formula; symmetry; case; functional; remark; result
gaseous Ti(NMe2)3(O2CH); -; name: tris(dimethylamido)(formato)titanium; binary-encounter-Bethe (BEB) theory on G0W0 levels//ωB97X-D3(BJ); not checked against measurements; "peak total electron-impact ionization cross section 35.7 Å²; electron energy at the peak of the ionization cross section 77 eV"
In-Ga-Zn oxide (amorphous, 2:2:1 metal atomic ratio); -; O atom (neighbours Ga at 1.84 Å (which has 4 O), Ga at 1.86 Å (4 O), In at 2.27 Å (5 O)), undefected host, quenched structure no. 6, broadening width 1 eV, energies corrected to reproduce the experimental peak in ZnO; r2SCAN with a full core hole; "not checked against measurements; a learned potential made the glass"; "peak cross-section of the O K-edge absorption (1st of 4 peaks) 1.06 Mb; peak cross-section of the O K-edge absorption (2nd of 4 peaks) 0.86 Mb; peak cross-section of the O K-edge absorption (3rd of 4 peaks) 0.57 Mb; peak cross-section of the O K-edge absorption (4th of 4 peaks) 0.41 Mb"
Al3Ti; #139; P bound to the Al vacancy, symmetry-distinct Al site of lowest energy, 4 P–Ti and 8 P–Al contacts; r²SCAN; rough, from a coarse k-mesh; relaxation volume -5.3 Å³
GaN; -; boron–gallium complex (B(Ga)–Ga(i)), charge 0, spin 1/2, about Cs symmetry, nucleus: Ga with 4 N at 1.97 to 2.01 Å, 2.5 Å from the atom with the most spin; DD-PBE0 on HSE06 geometries; the isotropic part lacks core polarization; "isotropic ⁶⁹Ga hyperfine coupling a 33.0 MHz; axial ⁶⁹Ga hyperfine coupling b (A∥ = a + 2b) 4.75 MHz"
BH2 adsorbed on Ir(111) precovered with 1.9 hfac per nm²; -; 1.61 nm² cell, hfac: hexafluoroacetylacetonate; rev-vdW-DF2; "this method missed its lab check on clean surfaces; the clean surface's cell may differ in width"; change in adsorption energy from the clean surface (positive if weaker) 0.09 eV
Si-rich hydrogenated amorphous silicon nitride (a-SiN:H, 13 at.% H, Si52N56H16 supercell); -; reaction Si-Si + HCl → Si-Cl + H-Si of one molecule with one Si-Si bond, at one 2.43 Å bond picked for a low transition state, with the attacked Si bonded to 1 H, 2 N and 1 Si, and the leaving Si to 3 N and 1 Si at angles of 91°, 98° and 145° to the bond, at the transition state; r2SCAN+rVV10; the glass is a bond-switching model; "imaginary wavenumber with the rest of the glass held still 828 cm-1; distance from the attacked Si to the leaving Si 2.71 Å; distance from the attacked Si to the molecule's Cl 2.88 Å; distance from the molecule's Cl to the transferred H 1.74 Å; distance from the leaving Si to the transferred H 1.87 Å"
amorphous La2O3; -; reaction La-O + H2O → La-OH + H-O of one molecule with one La-O bond, at one 2.34 Å bond picked as typical, with the attacked La bonded to 7 O, and the leaving O to 4 La at angles of 96°, 102° and 102° to the bond; rev-vdW-DF2 on r2SCAN+rVV10 geometries; "not checked against measurements; a learned potential made the glass; other bonds change too; the search is unsure in glasses with a metal"; energy of the molecule beside the bond before it reacts (relative to the free gas and the empty glass) 0.35 eV
indium zinc oxide (amorphous, 5 In per 1 Zn); -; "O atom (bonded to 4 In; 2.78 Å from the defect) at an O vacancy (charge +2; the missing O was bonded to 4 In; nearest metals In at 2.1 Å, In at 2.4 Å, In at 2.6 Å, In at 3.1 Å and In at 3.1 Å)"; r²SCAN; "such values missed their lab check; a learned potential made the glass"; "quadrupole coupling C_Q of ¹⁷O 3.19 MHz; field-gradient asymmetry η 0.56"
RhSi; #62; one excess Nb atom, occupying a Rh site after displacing its Rh atom; r²SCAN; -; "Bader charge of Nb 1.22 e; magnetic moment of Nb 0 μB; relaxation volume 26.3 Å³; shortest Nb-Rh distance 2.45 Å; shortest Nb-Si distance 2.53 Å"
the reaction SiHCl3* → SiCl3* + H* on Ni-terminated δ-Ni2Si(100) (axes b < a < c) precovered with 2.9 PF3 per nm²; -; 1.05 nm² cell; rev-vdW-DF2; "this method missed its lab check on clean surfaces' barriers; the layer rearranges into a higher form than its reference, and a lower one may exist; an adsorbed state may be short-lived; it may split as it lands"; activation barrier from the adsorbed reactant 0.04 eV
reaction 1/2 [NiCl2]2(g) + 2/3 SiH3CH3(g) → Ni(s) + 2/3 SiCl3CH3(g) + H2(g); -; -; optB88-vdW//rev-vdW-DF2; this method missed its lab check, putting depositions too far uphill; "electronic reaction energy -2.55 eV; reaction free energy with each gas at 1 bar (200 °C) -2.59 eV; reaction free energy with each gas at 1 bar (300 °C) -2.59 eV; reaction free energy with each gas at 1 bar (400 °C) -2.59 eV"
a shorted capacitor of wurtzite Al0.67Sc0.33N (0001) between Pt(111) electrodes; -; 8 cation planes thick, ordered alloy with zigzag chains of the rarer cation, fcc Pt strained to fit the film, abrupt single-domain model, polarized from bottom to top, with one N vacancy in the layer of cation plane 5 from the bottom, one per 55 Å², neutral cell, planes counted from the interface that the polarization points away from; r2SCAN+rVV10; not checked against measurements; "mean cation Bader charge in cation plane 1 2.23 e; mean cation Bader charge in cation plane 2 2.23 e; mean cation Bader charge in cation plane 3 2.23 e; mean cation Bader charge in cation plane 4 2.13 e; mean cation Bader charge in cation plane 5 2.06 e; mean cation Bader charge in cation plane 6 2.23 e"
In-Ga-Zn oxide (amorphous, 1:3:6 metal atomic ratio); -; "O atom (bonded to 3 Zn; 3.63 Å from the defect) at an O vacancy (charge +2; the missing O was bonded to 2 Ga and 1 Zn; nearest metals Ga at 1.6 Å, Ga at 2.0 Å, Zn at 2.4 Å, Ga at 3.3 Å and Zn at 3.3 Å)"; HSE06 on r2SCAN geometries; "such values missed their lab check; a learned potential made the glass; includes a lasting rearrangement of the glass"; quadrupole coupling C_Q of ¹⁷O 3.75 MHz
V_Ga near the Al2O3/In0.5Ga0.5As(001) interface with As termination; -; distance 8.4 Å into In0.5Ga0.5As from interface 2, As-terminated (001) lower face of In0.5Ga0.5As meeting Al2O3, site coordinated by 4 As; r²SCAN; "one site in one model; one charge is only metastable; the defect moves or rebonds away from this site; the same calculation in HSE06 missed its lab check"; transition level above valence band of In0.5Ga0.5As (0/-1) 0.21 eV
zincblende Si0.5Ge0.5; -; iron substitutional on silicon, an ordered alloy, charge 0, spin 2, about C3v symmetry, nucleus: Ge with 3 Si at 2.38 to 2.41 Å and 1 Fe at 2.43 Å, 2.43 Å from the atom with the most spin, mean of 3 alike; HSE; the isotropic part lacks core polarization; "principal ⁷³Ge hyperfine value (smallest in size) -5.34 MHz; principal ⁷³Ge hyperfine value (middle in size) -5.64 MHz; principal ⁷³Ge hyperfine value (largest in size) -8.34 MHz"
amorphous Ga-Zn oxide (Ga:Zn = 1:1); -; O atom (bonded to 1 Ga and 3 Zn at 1.84 to 2.11 Å) (the higher in coupling of 2 such), defect-free, quenched sample 7; HSE06 on r2SCAN geometries; "such values missed their lab check; a learned potential made the glass"; quadrupole coupling C_Q of ¹⁷O 2.74 MHz